WC [P-6m2], Si on C's site, rich limits set by the pure elements or spontaneous vacancies, ignoring other compounds by optB86b-vdW on r2SCAN geometries (remark: not checked against measurements) => dissolution energy of Si from bulk Si (W-rich) 3.02 eV, dissolution energy of Si from bulk Si (C-rich) 3.51 eV
amorphous Si4O5N2 network, one Xe atom, at one cell's lowest site, centred 2.83 Å from the nearest atom of the undisturbed glass, closest contact Xe to O 3.00 Å by r2SCAN on r2SCAN+rVV10 geometries (remark: not checked against measurements; a learned potential made the glass) => insertion energy (from the gas phase, negative when bound) 0.82 eV
an extra Ga atom in hydrogenated amorphous silicon carbonitride (SiCN:H) with 21% H, charge +3, Fermi level at mid-gap, mean over cells' lowest sites by r2SCAN+rVV10 on r2SCAN geometries (remark: not checked against measurements; the glass is a bond-switching model; the guest binds to a flaw of the glass in some cells; the glass settled further in some cells) => dissolution energy relative to bulk Ga 2.59 eV, E_sol (ref. free Ga atom) -0.44 eV
scandium interstitial in hydrogenated SiCN glass, 39 at.% hydrogen, charge +1, Fermi level at mid-gap, mean over cells' lowest sites by r2SCAN+rVV10 on r2SCAN geometries (remark: not checked against measurements; the glass is a bond-switching model) => dissolution energy relative to bulk Sc -0.98 eV, E_sol (ref. free Sc atom) -5.17 eV
NbB2 [P6/mmm], Cu on Nb's site by r²SCAN (remark: not checked against measurements; the ideal crystal is unstable in this method) => dissolution energy of Cu with elemental bulk Cu and Nb as reference states 2.68 eV
densified non-crystalline SiO2, one NO molecule, at one cell's lowest site, centred 2.82 Å from the nearest atom of the undisturbed glass, closest contact N to O 2.65 Å by PBE0-D3(BJ) on r2SCAN+rVV10 geometries (remark: not checked against measurements; the glass is a bond-switching model; the search can miss sites where the gas takes an electron or reacts) => insertion energy (from the gas phase, negative when bound) -0.02 eV
Ni (nickel) [Fm-3m], C interstitial, ferromagnetic, most stable site, C next to 6 Ni, C taken from CH4 with release of H2 by r2SCAN on rescaled RPBE geometries (remark: the same calculation in RPBE missed its lab check on heats of solution; this functional tends to overestimate metals' moments) => heat of solution without zero-point correction 2.44 eV, solution energy including RPBE zero-point energy 1.88 eV
amorphous Zr2Al2O7 with one added Mo atom, charge +6, Fermi level at mid-gap, mean over cells' lowest sites by HSE06 on r2SCAN geometries (remark: not checked against measurements; a learned potential made the glass) => E_sol (ref. free Mo atom) -2.24 eV
amorphous Nb2O5 with one added Mo atom, charge +2, Fermi level at mid-gap, mean over cells' lowest sites by HSE06 on r2SCAN geometries (remark: not checked against measurements; a learned potential made the glass) => E_sol (ref. free Mo atom) -7.21 eV
Ta2N (ditantalum nitride) [P-31m], Ru-on-N substitution, the lowest of the inequivalent sites, rich limits set by the pure elements or spontaneous vacancies, ignoring other compounds by r²SCAN (remark: not checked against measurements) => dissolution energy of Ru from bulk Ru (Ta-rich) 4.34 eV, dissolution energy of Ru from bulk Ru (N-rich) 7.42 eV
glassy phosphosilicate network of composition Si32P4O74 with 0.125 P atoms per Si, one Kr atom, at one cell's lowest site, centred 3.26 Å from the nearest atom of the undisturbed glass, closest contact Kr to O 3.29 Å by PBE0-D3(BJ) on r2SCAN+rVV10 geometries (remark: not checked against measurements; the glass is a bond-switching model) => insertion energy (from the gas phase, negative when bound) -0.30 eV
Si46N32C26H28 model of a-SiCN:H at 21 at% H, one Ne atom, at one cell's lowest site, centred 2.35 Å from the nearest atom of the undisturbed glass, closest contact Ne to H 2.38 Å by rev-vdW-DF2 on r2SCAN+rVV10 geometries (remark: not checked against measurements; the glass is a bond-switching model) => insertion energy (from the gas phase, negative when bound) -0.05 eV